{"formula": "intermediate in the aqueous cleavage of the Si-O bond of SiF2-O in the ring SiF2O(SiH2O) (a cluster model of strained SiO2) by OH⁻", "case": "3 further explicit waters, etchant at 1 mol/L, associative path; at this point: adduct", "xc": "B3LYP-D4/C-PCM", "Si–O distance to the leaving group [Å]": 1.703}
{"formula": "third transition state in the aqueous cleavage of the Si-O bond of SiF2-O in the ring SiF2O(SiH2O)3 (a cluster model of SiO2) by water (helped by H3PO4)", "case": "3 further explicit waters, etchant at 1 mol/L, associative path; at this point: Si-O breaks and 2 H transfers", "xc": "B3LYP-D4/C-PCM", "Si–O distance to the leaving group [Å]": 1.873, "modulus of the imaginary frequency ωi [cm-1]": 591}
{"formula": "first transition state in the aqueous cleavage of the Si-O bond of Si(NHSiH3)(OSiH3)(OH)-OSiH3 (a cluster model of silicon oxynitride) by HF2⁻", "case": "3 further explicit waters, etchant at 1 mol/L, associative path; at this point: Si-F forms", "xc": "B3LYP-D4/C-PCM", "Si–O distance to the leaving group [Å]": 1.671, "modulus of the imaginary frequency ωi [cm-1]": 111, "interatomic distance r(Si-F) for the developing bond [Å]": 2.286, "angle θ between the incipient bond and the bond to the leaving group (LG) [°]": 179}
{"formula": "second intermediate in the aqueous cleavage of the Si-O bond of Si(OH)3-OAl(OH)2(H2O) (a cluster model of a silicate of Al) by HF2⁻", "case": "3 further explicit waters, etchant at 1 mol/L, associative path; at this point: adduct", "xc": "B3LYP-D4/C-PCM", "Si–O distance to the leaving group [Å]": 1.837, "length of the new Si-F bond [Å]": 1.725, "angle between the newly formed bond and the leaving-group bond [°]": 177}
{"formula": "the first intermediate in the aqueous cleavage of the Si-O bond of SiF3-OSiH3 (a cluster model of SiO2) by OH⁻ with N(CH3)4⁺", "case": "3 further explicit waters, etchant at 1 mol/L, its parts already together, associative path; at this point: adduct", "xc": "B3LYP-D4/C-PCM", "Si–O distance to the leaving group [Å]": 1.680}
{"formula": "first transition state in the aqueous cleavage of the Si-O bond of Si(OH)F2-OSiH3 (a cluster model of SiO2) by HF with HCl", "case": "3 further explicit waters, etchant at 1 mol/L, its parts already together, associative path; at this point: Si-F forms and H transfer", "xc": "B3LYP-D4/C-PCM", "Si–O distance to the leaving group [Å]": 1.602, "modulus of the imaginary frequency ωi [cm-1]": 193, "interatomic distance r(Si-F) for the developing bond [Å]": 2.308, "angle θ between the incipient bond and the bond to the leaving group (LG) [°]": 81}
{"formula": "first transition state in the aqueous cleavage of the Si-O bond of Si(OH)-O at a corner of the cube Si8O12, whose other corners bear H (a cluster model of SiO2) by HF with H3O⁺", "case": "3 further explicit waters, etchant at 1 mol/L, its parts already together, associative path; at this point: Si-F forms and H transfer", "xc": "B3LYP-D4/C-PCM", "Si–O distance to the leaving group [Å]": 1.660, "modulus of the imaginary frequency ωi [cm-1]": 196, "interatomic distance r(Si-F) for the developing bond [Å]": 2.236, "angle θ between the incipient bond and the bond to the leaving group (LG) [°]": 172}
{"formula": "first transition state in the aqueous cleavage of the Si-O bond of Si(OH)3-OH by H3PO4", "case": "3 further explicit waters, etchant at 1 mol/L, associative path; at this point: Si-O forms", "xc": "B3LYP-D4/C-PCM", "Si–O distance to the leaving group [Å]": 1.645, "modulus of the imaginary frequency ωi [cm-1]": 136, "interatomic distance r(Si-O) for the developing bond [Å]": 2.198, "angle θ between the incipient bond and the bond to the leaving group (LG) [°]": 81}
{"formula": "fourth transition state in the aqueous cleavage of the Si-O bond of SiF3-OSiH3 (a cluster model of SiO2) by H2PO4⁻", "case": "3 further explicit waters, etchant at 1 mol/L, associative path; at this point: H transfer", "xc": "B3LYP-D4/C-PCM", "Si–O distance to the leaving group [Å]": 1.847, "modulus of the imaginary frequency ωi [cm-1]": 635}
{"formula": "first transition structure for hydrolytic scission of the Si-O bond of Si(OSiH₃)(OH)F-OSiH₃, a molecular model of SiO₂, in water", "case": "3 further explicit waters, in pure water, associative path; at this point: Si-O forms", "xc": "B3LYP-D4/C-PCM", "Si–O distance to the leaving group [Å]": 1.633, "modulus of the imaginary frequency ωi [cm-1]": 105, "interatomic distance r(Si-O) for the developing bond [Å]": 2.230, "angle θ between the incipient bond and the bond to the leaving group (LG) [°]": 83}
{"formula": "the first intermediate in the aqueous cleavage of the Si-O bond of Si(OH)3-OTi(OH)3 (a cluster model of a silicate of Ti) by HF with H3O⁺", "case": "3 further explicit waters, etchant at 1 mol/L, its parts already together, associative path; at this point: adduct", "xc": "B3LYP-D4/C-PCM", "Si–O distance to the leaving group [Å]": 1.756, "length of the new Si-F bond [Å]": 1.721, "angle between the newly formed bond and the leaving-group bond [°]": 179}
{"formula": "the gas-phase reaction SiCl(CH3)3 + SiH3OH → Si(CH3)3(OSiH3) + HCl", "case": "second reactant: a molecular model of a lone silanol, in its smallest model; surface modeled: silica", "xc": "ωB97X-D3(BJ)", "length of the newly formed Si–O bond in the first product [Å]": 1.66, "BO_Mayer(Si–O) of the new bond in product 1": 1.06, "q(Si) at the reaction center of product 1 (Hirshfeld) [e]": 0.46, "r(H–Cl) for the bond formed in the second product [Å]": 1.28, "second-product Mayer bond order for the newly created H–Cl bond": 0.99}
{"formula": "second intermediate in the aqueous cleavage of the Si-O bond of Si(OH)F2-OSiH3 (a cluster model of SiO2) by acid hydrolysis with H3O⁺", "case": "3 further explicit waters, etchant at 1 mol/L, associative path; at this point: adduct", "xc": "B3LYP-D4/C-PCM", "Si–O distance to the leaving group [Å]": 1.867}
{"formula": "SiF₃-OSi(OH)F₂ cluster model of SiO₂ at the second transition state of Si–O bond hydrolysis by liquid water", "case": "3 further explicit waters, in pure water, associative path; at this point: H transfer", "xc": "B3LYP-D4/C-PCM", "Si–O distance to the leaving group [Å]": 1.664, "modulus of the imaginary frequency ωi [cm-1]": 511}
{"formula": "second intermediate in the aqueous cleavage of the Si-O bond of Si(OH)3-OB(OH)2 (a cluster model of borosilicate glass) by HF", "case": "3 further explicit waters, etchant at 1 mol/L, associative path; at this point: adduct", "xc": "B3LYP-D4/C-PCM", "Si–O distance to the leaving group [Å]": 1.931, "length of the new Si-F bond [Å]": 1.692, "angle between the newly formed bond and the leaving-group bond [°]": 180}
{"formula": "the second transition state in the aqueous cleavage of the Si-O bond of Si(NH2)2(OH)-OSiH3 (a cluster model of silicon oxynitride) by HF2⁻", "case": "3 further explicit waters, etchant at 1 mol/L, associative path; at this point: Si-O forms", "xc": "B3LYP-D4/C-PCM", "Si–O distance to the leaving group [Å]": 1.705, "modulus of the imaginary frequency ωi [cm-1]": 85, "interatomic distance r(Si-O) for the developing bond [Å]": 2.520, "angle θ between the incipient bond and the bond to the leaving group (LG) [°]": 78}